Calculations on amorphous Al1O1.09N0.27 on monolayer WSe2 with r2SCAN meta-GGA (remark: a learned potential made the glass; this method failed its lab check) yield a ρ (insulator) of 2.942 g cm⁻³ and an insulator ε_∞ of 2.980.

With r2SCAN with HSE06 band edges, we obtain for V_O in ZnAlON [Pmc2_1, orthorhombic] (atomic chemical potentials pinned by the products of host decomposition) (remark: further charges may be stable) a formation energy at the VBM for charge state +2 of -0.38 eV.

With r2SCAN meta-GGA, we obtain for AlGeP [P3m1, trigonal] a m_pol (holes) of 0.40 m_0.

With r2SCAN meta-GGA, we obtain for KTlIrF6 [P-31c] a modulus of the Ir atomic spin moment with SO coupling of 0.03 Bohr magnetons.

Calculations on LiBaIrF6 [P312, trigonal] with r2SCAN meta-GGA yield a lithium electric field gradient (V_zz) of 0.008 ×10²¹ V/m², a Li quadrupolar coupling constant C_Q (absolute value) of 0.0077 MHz and a highest zero-field quadrupole resonance frequency of the Li nuclei of 0.0039 MHz.

Calculations on half-Heusler HfNiPb with HSE06 hybrid DFT yield a calculated E_g (with SOC) of 0.27 eV.

Calculations on WCo2Pt [I-4m2, tetragonal] with r2SCAN+SOC yield a W orbital moment for magnetization along the c axis of 0.067 Bohr magnetons, a Pt orbital moment for magnetization along the c axis of -0.002 Bohr magnetons, an orbital contribution to the W magnetic moment with spins oriented along the a axis of 0.008 Bohr magnetons and an orbital contribution to the Pt magnetic moment with spins oriented along the a axis of 0.017 Bohr magnetons.

With r2SCAN+rVV10, we obtain for KHgRuCl6 [P312, trigonal] a (V_xx − V_yy)/V_zz at the K site of 0.00, a mercury electric field gradient (V_zz) of 9.15 ×10²¹ V/m² and a (V_xx − V_yy)/V_zz at the Hg site of 0.00.

With r2SCAN and HSE06, we obtain for thiospinel Lu2FeS4 a strongest IR peak position of 188 1/cm, an integrated intensity of the strongest infrared absorption band of 2013 km/mol, a total intensity of the IR-active modes of 3411 km/mol and a largest ω_LO among the polar modes of 349 1/cm.

Calculations on a vertical PbBi2Te4/WS2 heterostructure of monolayers with r2SCAN+rVV10 with HSE06 band edges (remark: this method failed a lab check: barrier for holes) yield a barrier height for holes going from WS2 to PbBi2Te4 of -0.303 eV.

Calculations on IrV2S4 [C2/m] with r2SCAN+SOC yield an Ir orbital magnetic moment (spin quantization axis along [−0.03 1 0.51]) of -0.022 Bohr magnetons, a V orbital magnetic moment (spin quantization axis along [−0.03 1 0.51]) of 0.005 Bohr magnetons, an Ir orbital magnetic moment (spin quantization axis along [0.79 −0.27 1]) of -0.016 Bohr magnetons and a V orbital magnetic moment (spin quantization axis along [0.79 −0.27 1]) of -0.003 Bohr magnetons.

Calculations on ordered In0.25Al0.75N [Cm, monoclinic] with r2SCAN meta-GGA yield a root mean square displacement (RMSD) of N along the crystallographic a axis at 298 K of 0.062 angstrom, a root mean square displacement (RMSD) of N along the crystallographic b axis at 298 K of 0.063 angstrom and a 298 K rms displacement ⟨u_c²⟩^(1/2) of nitrogen atoms of 0.062 angstrom.